DFT results

Q: What does LAK on r²SCAN geometries give for an O atom (bonded to 2 Ga and 1 Zn; 2.95 Å from the defect) at an O vacancy holding one H (charge +1; as H on metal; the missing O was bonded to 2 Ga and 1 Zn; nearest metals Ga at 1.8 Å, Zn at 2.0 Å, Ga at 2.7 Å, Zn at 3.1 Å and Zn at 3.6 Å) in low-density a-InGaZnO4 (ρ = 5.24 g/cm³) (remark: such values missed their lab check; a learned potential made the glass)?
A: The quadrupole coupling C_Q of ¹⁷O is -4.80 MHz.